{"compound": "SrAu2SnS4", "space_group": "I222", "method": "vdW-DF-cx", "magnetization M [μ_B/atom]": 0.00}
{"compound": "LuCrOSe2", "space_group": "C2/m", "method": "r2SCAN", "remark": "the magnetic order is undecided", "magnetization M [μ_B/atom]": 0.60}
{"compound": "U3ZrSb5", "space_group": "P63/mcm", "method": "r2SCAN", "magnetization M [μ_B/atom]": 0.89}
{"compound": "calcium manganite", "space_group": "R-3", "method": "r2SCAN", "magnetization M [μ_B/atom]": 0.00}
{"compound": "CsIBr", "space_group": "I4/mmm", "method": "r²SCANh", "magnetization M [μ_B/atom]": 0.00}
{"compound": "Gd2HgSe4", "space_group": "I-42d", "method": "r2SCAN", "magnetization M [μ_B/atom]": 0.00}
{"compound": "SrCaPb", "space_group": "P-62m", "method": "r2SCAN", "magnetization M [μ_B/atom]": 0.00}
{"compound": "PtTcF6", "space_group": "C2/m", "method": "r2SCAN", "magnetization M [μ_B/atom]": 0.00}
{"compound": "Na2CuFeO4", "space_group": "C2/m", "method": "PBE+U", "remark": "the magnetic order is undecided", "magnetization M [μ_B/atom]": 0.00}
{"compound": "KAlP2S6", "space_group": "Fdd2", "method": "r2SCAN", "magnetization M [μ_B/atom]": 0.00}
{"compound": "Cs2O", "space_group": "P42/mnm", "method": "r²SCAN+rVV10", "magnetization M [μ_B/atom]": 0.00}
{"compound": "Ba4S3", "space_group": "Pm-3m", "method": "r2SCAN", "magnetization M [μ_B/atom]": 0.00}